Computed values

## Ti6AlInO2 in Amm2
SevenNet-0 (machine-learned potential) results
speed of sound (shear waves, polycrystal): 2.864 km/s
Debye temperature from elastic constants: 391.8 K

## Ga₈As₃Sb₅ in P1, no. 1, tin replacing antimony (Sn_Sb) (site 5 of 5), site fraction 1/10
r²SCAN results
lattice parameter a: 4.205 Å
cell length b: 7.283 Å
length of lattice vector c: 14.05 Å
doped-site bond distance d_avg, averaged over the 4 nearest neighbours: 2.597 Å
change in average atomic volume: -0.152 %

## Ta3Nb2VC6 in C2/m, (010) surface, 4.7 Å film
r²SCAN results
WF: 4.05 eV

## InAl₂Sb₃(010) surface in Cc, no. 9, 13.3 Å thick layer
GGA-PBEsol results
EA: 4.09 eV

## Y₂ScNiCu₂Al₃ in Amm2, no. 38, neutral scandium on the yttrium site (Sc_Y), simulation box of 36 atoms
GGA-PBEsol results
N(E) within ~0.4 eV of EF: 0.723 states/eV per atom

## In₄Ga₃P₆As in R3m, no. 160, germanium replacing gallium (Ge_Ga) (site 1 of 3), site fraction 1/9
GGA-PBEsol results
remark: doubtful: it relaxed to a cell whose proportions differ from the given one's by over 8%
ΔE_sub: 1.13 eV

## Zr₅Pb₃As in P6₃/mcm, no. 193, neutral lead on the zirconium site (Pb_Zr) (7-fold site), supercell size: 36 atoms, reference: pure elements
HSE results
remark: doubtful: it includes the strain energy of another functional's geometry
ΔEf: 3.12 eV

## Rh8Pt3 in C2/m, Au substituting for Rh (site 1 of 4), 1 in 24
r²SCAN results
ΔE_sub: 0.64 eV